Calculations on orthorhombic ScInZnSe3(1 1 0) (Cmcm) (11.2 Å film) with vdW-DF yield a valence band maximum below the vacuum level of 5.1 eV.
Calculations on hexagonal BaBr2(10-10) (P-62m) (7.3 Å film) with DFT-PBEsol yield a valence band maximum below the vacuum level of 7.1 eV.
With rMS-RPBEl, we obtain for orthorhombic CsHg2GaTe4(0 0 1) (I222) (14.1 Å film) a valence band maximum below the vacuum level of 5.3 eV.
Calculations on orthorhombic BiInSe3(1 0 0) (Pnma) (4.9 Å film) with DFT-r2SCAN yield a valence band maximum below the vacuum level of 5.8 eV.
With DFT-PBEsol, we obtain for delafossite ScCuO2(11-20) (R-3m) (9.6 Å film) a valence band maximum below the vacuum level of 4.3 eV.
With DFT-HSE06, we obtain for rhombohedral In5N4P(11-20) (R3m) (3.6 Å film) a valence band maximum below the vacuum level of 5.9 eV.